Computed values

compound & space group & case & method & remark & result & observed \\
\hline
K4ZnTe3O12 & R-3m & - & DFT (r2SCAN) & - & cell volume per atom 14.4 Å³/atom & - \\
BiAlTeO6 & P312 & - & DFT (r2SCAN) & - & total magnetic moment per atom 0.00 μB/atom & - \\
Y$_{3}$PdAl$_{5}$ & P$\bar{6}$2m, no. 189 & - & DFT (r2SCAN) & - & density ρ 4.55 g/cm³; E$_{coh}$ per atom 4.53 eV atom⁻¹; electronic DOS g(E$_{F}$) 0.29 per eV per atom & - \\
K$_{2}$MnVCl$_{6}$ & Pmc2$_{1}$, no. 26 & - & r²SCAN+U+rVV10 & - & formation enthalpy -1.89 eV atom⁻¹ & - \\
Au3Sn & Pmmn & - & DFT (r2SCAN) & - & cell volume per atom 19.1 Å³/atom & - \\
NaLiCrO$_{4}$ & I2$_{1}$2$_{1}$2$_{1}$, no. 24 & - & DFT (r2SCAN) & - & theoretical direct band gap 2.95 eV & - \\
HgMo$_{2}$F$_{6}$ & Fm$\bar{3}$m, no. 225 & - & DFT (r2SCAN) & - & density ρ 5.86 g/cm³; decomposition energy (negative if stable) 149 meV per atom; E$_{coh}$ per atom 4.05 eV atom⁻¹ & - \\
thallium indium sulfide (TlInS$_{2}$) & I$\bar{4}$2d, no. 122 & - & HSE06 with spin-orbit coupling & - & offset of the lowest direct bandgap above the fundamental bandgap (HSE06 hybrid functional with spin–orbit interaction) 0.27 eV; HSE06 energy gap without minus with spin-orbit interaction 0.25 eV & - \\
Lu2HfN3Cl & P-6m2 & - & hybrid DFT (HSE06) & - & theoretical direct band gap 3.04 eV & - \\
M'-lutetium orthotantalate & - & - & an optimally tuned hybrid (PBE-based, with a spin-orbit correction) & - & offset of the lowest direct gap above the band gap, calculated with the optimally tuned hybrid 0.31 eV & - \\
Ca$_{4}$MnO$_{5}$ & C2/m, no. 12 & - & r²SCAN+U & - & cell volume per atom 13.2 Å³/atom & - \\
Dy2CoIrO6 & P21/c & - & DFT (r2SCAN) & 4f moments left out & total magnetic moment per atom 0.00 μB/atom & - \\
RbYbBr$_{3}$ & Pnma, no. 62 & - & DFT (r2SCAN) & - & density ρ 4.71 g/cm³; decomposition energy (negative if stable) -18 meV per atom; E$_{coh}$ per atom 3.50 eV atom⁻¹ & - \\
manganic fluoride (MnF$_{3}$) & P6/m, no. 175 & - & hybrid DFT (HSE06) & - & formation enthalpy -2.72 eV atom⁻¹ & MnF3 (C2/c): formation enthalpy -256 kcal/mol (298 K, mass spectrometry and calorimetry) \\
Ba$_{3}$CrO$_{5}$ & I4/mcm, no. 140 & - & DFT (PBE) & - & cell volume per atom 17.6 Å³/atom & - \\
NiPCl$_{7}$ & P6$_{3}$, no. 173 & - & DFT (r2SCAN) & - & maximum local magnetic moment 1.60 μ_B; magnetisation μ$_{0M}$ 0.10 T; min(E$_{non}$-FM) − E$_{FM}$ 0.0 meV per magnetic atom & - \\
CoOsNbO$_{6}$ & P4$_{2}$nm, no. 102 & - & DFT (r2SCAN) & - & maximum local magnetic moment 2.40 μ_B; magnetisation μ$_{0M}$ 0.00 T & - \\
CsRhF$_{6}$ & R$\bar{3}$, no. 148 & - & DFT (r2SCAN) & - & total magnetic moment per atom 0.00 μB/atom & - \\
Cs$_{2}$HgTe & Fm$\bar{3}$m, no. 225 & - & DFT (PBE) & - & formation enthalpy -0.78 eV atom⁻¹ & - \\
NbCrB$_{4}$ & Cmmm, no. 65 & - & DFT (r2SCAN) & - & formation enthalpy -0.46 eV atom⁻¹ & - \\
GdAuZn$_{2}$ & Fm$\bar{3}$m, no. 225 & - & DFT (r2SCAN) & - & density ρ 11.09 g/cm³; decomposition energy (negative if stable) 111 meV per atom; E$_{coh}$ per atom 3.05 eV atom⁻¹; electronic DOS g(E$_{F}$) 0.26 per eV per atom & - \\
CuFeF$_{6}$ & R$\bar{3}$, no. 148 & element: Cu & PBEsol+U+V & - & average U value from linear response theory 8.53 eV; average metal–ligand intersite Hubbard V from linear response 1.47 eV; fraction of d character at the top of the valence band in PBEsol+U+V 13 % & - \\
TlLaSe$_{2}$ & R$\bar{3}$m, no. 166 & - & DFT (PBE) & - & density ρ 6.35 g/cm³; decomposition energy (negative if stable) -37 meV per atom; E$_{coh}$ per atom 4.32 eV atom⁻¹ & - \\
bismuth vanadium tetraoxide (BiVO$_{4}$) & Cc, no. 9 & - & DFT (PBE) & - & density ρ 5.22 g/cm³; decomposition energy (negative if stable) 56 meV per atom; E$_{coh}$ per atom 5.32 eV atom⁻¹ & BiVO4 (pucherite, Pbcn): density 6.63 g/cm³ (calculated from unit cell, X-ray) \\